## the gas-phase reaction Si(CH3)3(OC(CF3)(CHC(CF3)(O))) → Si(CH2)(CH3)(OC(CF3)(CHC(CF3)(O))) + CH4
r2SCAN+rVV10//PBE0-D3(BJ) results
remark: not checked against measurements
ΔH_rxn at 298 K: 98.0 kJ mol⁻¹

## gas-phase reaction ZrH4 + NH3 → ZrH3(NH2) + H2
PBE0-D3(BJ) results
remark: not checked against measurements
heat of reaction at 298 K (ΔH, negative if exothermic): -127.0 kJ mol⁻¹
entropy change of the reaction at 298 K and 1 bar: 8 J/(mol K)

## gas-phase reaction TiCp(OMe)3 + NH3 → TiCp(NH2)(OMe)2 + MeOH
r2SCAN-D4//PBE0-D3(BJ) results
remark: not checked against measurements
heat of reaction at 298 K (ΔH, negative if exothermic): 68.3 kJ mol⁻¹

## gas-phase reaction NH3 → NH2 + H
rev-vdW-DF2//PBE0-D3(BJ) results
remark: not checked against measurements
ΔH_rxn at 298 K: 451.1 kJ mol⁻¹

## gas-phase reaction In(OiPr) → In(OH) + propene
r2SCAN-D4//PBE0-D3(BJ) results
remark: not checked against measurements
heat of reaction at 298 K (ΔH, negative if exothermic): 63.8 kJ mol⁻¹

## the gas-phase reaction SiH2(NMe2)2 + HF → SiHF(NMe2)2 + H2
CCSD(T)//PBE0-D3(BJ) results
heat of reaction at 298 K (ΔH, negative if exothermic): -152.6 kJ mol⁻¹

## gas-phase reaction GaCl2(OtBu) → GaCl2(OH) + Me2C=CH2
ωB97M-V//PBE0-D3(BJ) results
remark: not checked against measurements
heat of reaction at 298 K (ΔH, negative if exothermic): 62.2 kJ mol⁻¹
Gibbs energy change on reaction at 298 K and 1 bar: 7 kJ mol⁻¹
Gibbs energy change on reaction at 500 K and 1 bar: -33 kJ mol⁻¹
Gibbs energy change on reaction at 700 K and 1 bar: -73 kJ mol⁻¹

## the gas-phase reaction Ru(CH2CHCH2)2(cod) → Ru(CH2CHCH2)2 + cod, cod: 1,5-cyclooctadiene
r2SCAN-D4//PBE0-D3(BJ) results
remark: not checked against measurements; a ground state's spin is unsure
ΔH_rxn at 298 K: 240.1 kJ mol⁻¹

## the gas-phase reaction Ni(MeCp)2 + HF → Ni(MeCp)F + MeCpH
ωB97M(2)//PBE0-D3(BJ) results
remark: not checked against measurements
heat of reaction at 298 K (ΔH, negative if exothermic): 91.6 kJ mol⁻¹

## the gas-phase reaction Ti(N(CH3)2)2Cl2 → TiH(N(CH3)2)Cl2 + CH3NCH2
optB88-vdW//PBE0-D3(BJ) results
remark: not checked against measurements
ΔH_rxn at 298 K: 217.6 kJ mol⁻¹

## gas-phase reaction Si(CH3)3(OCH(CH2N(CH3)2)(CH3)) → CH3CHCHN(CH3)CH3 + Si(CH3)3(OH)
ωB97M(2)//PBE0-D3(BJ) results
remark: not checked against measurements
ΔH_rxn at 298 K: 40.8 kJ mol⁻¹

## gas-phase reaction Y(NEt2)3 → Y(NHEt)(NEt2)2 + C2H4
r2SCAN-D4//PBE0-D3(BJ) results
remark: not checked against measurements
heat of reaction at 298 K (ΔH, negative if exothermic): 92.2 kJ mol⁻¹